{"compound": "PbLu2Te4", "space_group": "P2/m", "method": "r2SCAN with spin–orbit coupling", "SO split-off energy [eV]": 0.69, "VB spin splitting [meV]": 0.00, "coefficient α of the SOC-induced valence-band spin splitting [eV Å]": 0.00, "spin-orbit-induced spin splitting in the conduction band [meV]": 0.00, "conduction-band spin-splitting coefficient α [eV Å]": 0.00}
{"compound": "CuSc5S8", "space_group": "F-43m", "method": "r2SCAN with spin–orbit coupling", "SO split-off energy [eV]": 0.047, "VB spin splitting [meV]": 0.00, "spin-orbit-induced spin splitting in the conduction band [meV]": 0.00}
{"compound": "BaSrS2", "space_group": "P4/mmm", "method": "r2SCAN with spin–orbit coupling", "SO split-off energy [eV]": 0.16, "VB spin splitting [meV]": 0.00, "coefficient α of the SOC-induced valence-band spin splitting [eV Å]": 0.00, "spin-orbit-induced spin splitting in the conduction band [meV]": 0.00, "conduction-band spin-splitting coefficient α [eV Å]": 0.00}
{"compound": "KLiHgTe2", "space_group": "I-4m2", "method": "r2SCAN with spin–orbit coupling", "SO split-off energy [eV]": 0.74, "VB spin splitting [meV]": 0.00, "coefficient α of the SOC-induced valence-band spin splitting [eV Å]": 0.09, "spin-orbit-induced spin splitting in the conduction band [meV]": 0.00, "conduction-band spin-splitting coefficient α [eV Å]": 0.29}